compound; space group; functional; result
Ca₃MgZn; Cmcm; DFT-r2SCAN; "interband ε2 (0.5 eV) 47; interband ε2 (0.75 eV) 29; interband ε2 (1 eV) 19; interband ε2 (1.25 eV) 14; interband ε2 (1.5 eV) 9.6; interband ε2 (2 eV) 4.2"
CoGeRuO6; P-31c; r²SCAN+U; "elastic constant (C11) 335 GPa; elastic constant (C12) 150 GPa; elastic constant (C13) 88.3 GPa; elastic constant (C33) 190 GPa; elastic constant (C44) 70.9 GPa; elastic constant (C15) -7.5 GPa"